{"formula": "CuAu-I ordered InGaAs2", "sg": "P-4m2", "case": "As on Ga's site, net spin 0 μB at charge +2 and 1 μB at charge +1", "xc": "DD-r2SCAN", "remark": "such values missed their lab check", "vertical emission energy if radiative (electron capture at charge +2) [eV]": 0.27, "vertical photoionization energy (electron release from charge +1) [eV]": 0.61, "vertical photoionization energy (hole release from charge +2) [eV]": 0.38}
{"formula": "m-zirconia", "case": "N(O), on the O site with 3 Zr neighbours at a mean 2.09 Å, net spin 1 μB at charge +4 and 0 μB at charge +3, in a metastable form at charge +3", "xc": "r2SCAN meta-GGA", "remark": "it has rearranged away from the named sites; one charge is never the lowest (negative U); such energies were too low in their lab check", "vertical emission energy if radiative (electron capture at charge +4) [eV]": 1.49}
{"formula": "C-type yttrium oxide", "case": "Sb(Y), on the Y site with 6 O neighbours at a mean 2.28 Å, net spin 0 μB at charge +2 and 1 μB at charge +1", "xc": "HSE06 hybrid DFT", "remark": "one charge is never the lowest (negative U); the host also self-traps holes; such energies were too low in their lab check", "vertical emission energy if radiative (hole capture at charge +1) [eV]": 1.98, "vertical photoionization energy (hole release from charge +2) [eV]": 4.92}
{"formula": "diamond cubic Si", "sg": "Fd-3m", "case": "Au on Si's site next to Bi on Si's site, net spin 3 μB at charge +1 and 2 μB at charge 0, in a metastable form at charge 0", "xc": "HISS", "remark": "the spin is unsure; such values missed their lab check", "vertical emission energy if radiative (electron capture at charge +1) [eV]": 0.94, "vertical photoionization energy (electron release from charge 0) [eV]": 1.14, "vertical emission energy if radiative (hole capture at charge 0) [eV]": 0.28, "vertical photoionization energy (hole release from charge +1) [eV]": 0.48}
{"formula": "4H-silicon carbide", "sg": "P6₃mc", "case": "Cl incorporated on the C sublattice paired with vanadium incorporated on the Si sublattice, on the quasi-cubic site of C and the quasi-cubic site of Si, net spin 3 μB at charge +1 and 2 μB at charge 0", "xc": "HISS", "remark": "the spin is unsure; a lower electronic state was found; such values missed their lab check", "vertical emission energy if radiative (electron capture at charge +1) [eV]": 0.21, "vertical photoionization energy (electron release from charge 0) [eV]": 1.17, "vertical emission energy if radiative (hole capture at charge 0) [eV]": 2.51, "vertical photoionization energy (hole release from charge +1) [eV]": 3.47}
{"formula": "β-silicon nitride", "sg": "P6₃/m", "case": "P(Si)-Oᵢ, net spin 1 μB at charge -2 and 0 μB at charge -3, in a metastable form at charge -2", "xc": "HSE06 hybrid DFT", "remark": "it has rearranged away from the named sites; one charge is never the lowest (negative U); such energies were too low in their lab check", "vertical emission energy if radiative (electron capture at charge -2) [eV]": 1.23, "vertical photoionization energy (electron release from charge -3) [eV]": 3.73, "vertical emission energy if radiative (hole capture at charge -3) [eV]": 2.04, "vertical photoionization energy (hole release from charge -2) [eV]": 4.54}
{"formula": "gallium nitride", "case": "S(N)-V(Ga), net spin 3 μB at charge +1 and 2 μB at charge 0, in a metastable form at charge 0", "xc": "HSE06 hybrid DFT", "remark": "the spin is unsure; such energies were too low in their lab check", "vertical emission energy if radiative (electron capture at charge +1) [eV]": 1.48, "vertical photoionization energy (electron release from charge 0) [eV]": 2.66, "vertical emission energy if radiative (hole capture at charge 0) [eV]": 0.56, "vertical photoionization energy (hole release from charge +1) [eV]": 1.73}
{"formula": "A-lanthanum oxide", "case": "N(O), net spin 1 μB at charge 0 and 0 μB at charge -1", "xc": "DD-r2SCAN", "remark": "such values missed their lab check", "vertical emission energy if radiative (electron capture at charge 0) [eV]": 2.23, "vertical photoionization energy (electron release from charge -1) [eV]": 4.02}
{"formula": "alpha-quartz silica", "case": "S(O)-Sn(Si), net spin 1 μB at charge +3 and 0 μB at charge +2, in a metastable form at charge +2", "xc": "HSE06 hybrid DFT", "remark": "it has rearranged away from the named sites; one charge is never the lowest (negative U); an unsure charge correction; such energies were too low in their lab check", "vertical emission energy if radiative (electron capture at charge +3) [eV]": 4.72, "vertical photoionization energy (electron release from charge +2) [eV]": 7.74, "vertical emission energy if radiative (hole capture at charge +2) [eV]": 0.09, "vertical photoionization energy (hole release from charge +3) [eV]": 3.10}
{"formula": "monoclinic HfO2", "sg": "P21/c", "case": "C on O's site next to La on Hf's site, on the O site with 4 Hf neighbours at a mean 2.20 Å, net spin 1 μB at charge 0 and 0 μB at charge -1", "xc": "r2SCAN meta-GGA", "remark": "such energies were too low in their lab check", "vertical emission energy if radiative (electron capture at charge 0) [eV]": 1.03, "vertical photoionization energy (electron release from charge -1) [eV]": 3.17}
{"formula": "beta-gallium oxide", "case": "Fe(Ga)-Hᵢ, on the Ga site with 6 O neighbours at a mean 2.00 Å, net spin 4 μB at charge +2 and 5 μB at charge +1", "xc": "HSE06 hybrid DFT", "remark": "the pair isn't bound at some charges; such energies were too low in their lab check", "vertical emission energy if radiative (electron capture at charge +2) [eV]": 2.66}
{"formula": "sapphire (alumina)", "case": "Bi replacing Al, overall spin moment 1 μB when the defect charge is +1, 0 μB when it is 0", "xc": "r2SCAN meta-GGA", "remark": "such energies were too low in their lab check", "vertical emission energy if radiative (electron capture at charge +1) [eV]": 3.93, "vertical photoionization energy (electron release from charge 0) [eV]": 6.13, "vertical emission energy if radiative (hole capture at charge 0) [eV]": 1.02, "vertical photoionization energy (hole release from charge +1) [eV]": 3.22}
{"formula": "bixbyite In2O3", "sg": "Ia-3", "case": "Zn on In's site next to interstitial H, on the In site with 6 O neighbours at a mean 2.19 Å, net spin 1 μB at charge +1 and 0 μB at charge 0, in a metastable form at charge +1", "xc": "HSE06 hybrid DFT", "remark": "such energies were too low in their lab check", "vertical emission energy if radiative (electron capture at charge +1) [eV]": 1.71}
{"formula": "zinc-blende GaAs", "sg": "F-43m", "case": "C on As's site next to a vacancy of As, net spin 0 μB at charge +2 and 1 μB at charge +1", "xc": "HSE06 hybrid DFT", "remark": "one charge is never the lowest (negative U); such energies were too low in their lab check", "vertical emission energy if radiative (electron capture at charge +2) [eV]": 0.53, "vertical photoionization energy (hole release from charge +2) [eV]": 0.82}
{"formula": "zinc-blende CdTe", "sg": "F-43m", "case": "Nb on Cd's site, net spin 1 μB at charge +2 and 2 μB at charge +1", "xc": "HISS", "remark": "such values missed their lab check", "vertical emission energy if radiative (electron capture at charge +2) [eV]": 1.52, "vertical photoionization energy (hole release from charge +2) [eV]": 0.33}
{"formula": "sinoite (disilicon dinitride oxide)", "case": "Cr(Si), net spin 3 μB at charge -3 and 4 μB at charge -4", "xc": "DD-r2SCAN", "remark": "one charge is never the lowest (negative U); the same atoms are lower as another defect; the spin is unsure; an unsure charge correction; such values missed their lab check", "vertical emission energy if radiative (electron capture at charge -3) [eV]": 0.26, "vertical photoionization energy (electron release from charge -4) [eV]": 1.97, "vertical emission energy if radiative (hole capture at charge -4) [eV]": 6.08, "vertical photoionization energy (hole release from charge -3) [eV]": 7.79}
{"formula": "ordered Hf₀.₅Zr₀.₅O₂", "sg": "Pc", "case": "Rh(Hf), net spin 2 μB at charge +1 and 1 μB at charge 0", "xc": "DD-r2SCAN", "remark": "such values missed their lab check", "vertical emission energy if radiative (electron capture at charge +1) [eV]": 3.88, "vertical photoionization energy (electron release from charge 0) [eV]": 5.85}
{"formula": "diamond (carbon)", "case": "Y(C), net spin 1 μB at charge 0 and 0 μB at charge -1", "xc": "DD-r2SCAN", "remark": "such values missed their lab check", "vertical emission energy if radiative (electron capture at charge 0) [eV]": 2.66, "vertical photoionization energy (electron release from charge -1) [eV]": 3.47, "vertical emission energy if radiative (hole capture at charge -1) [eV]": 2.12, "vertical photoionization energy (hole release from charge 0) [eV]": 2.93}
{"formula": "rutile (titanium dioxide)", "case": "vanadium incorporated on the Ti sublattice, net spin 1 μB at charge 0 and 2 μB at charge -1", "xc": "DD-r2SCAN", "remark": "depends on the cell's size; such values missed their lab check", "vertical emission energy if radiative (electron capture at charge 0) [eV]": 0.17, "vertical photoionization energy (electron release from charge -1) [eV]": 2.28}
{"formula": "gallium phosphide", "case": "P(Ga), net spin 0 μB at charge +2 and 1 μB at charge +1", "xc": "HISS", "remark": "such values missed their lab check", "vertical emission energy if radiative (electron capture at charge +2) [eV]": 0.84, "vertical photoionization energy (electron release from charge +1) [eV]": 1.92, "vertical emission energy if radiative (hole capture at charge +1) [eV]": 0.62, "vertical photoionization energy (hole release from charge +2) [eV]": 1.70}
{"formula": "wurtzite AlN", "sg": "P63mc", "case": "Si on Al's site next to a vacancy of N, net spin 1 μB at charge -1 and 0 μB at charge -2, in a metastable form at charge -1", "xc": "HSE06 hybrid DFT", "remark": "one charge is never the lowest (negative U); such energies were too low in their lab check", "vertical emission energy if radiative (electron capture at charge -1) [eV]": 0.11, "vertical photoionization energy (electron release from charge -2) [eV]": 2.09, "vertical emission energy if radiative (hole capture at charge -2) [eV]": 3.50, "vertical photoionization energy (hole release from charge -1) [eV]": 5.49}
{"formula": "IGZO", "sg": "P2/m", "case": "Al(Ga)-Oᵢ, with its cations ordered, net spin 1 μB at charge +1 and 0 μB at charge 0", "xc": "DD-r2SCAN", "remark": "such values missed their lab check", "vertical emission energy if radiative (electron capture at charge +1) [eV]": 1.23, "vertical photoionization energy (hole release from charge +1) [eV]": 2.86}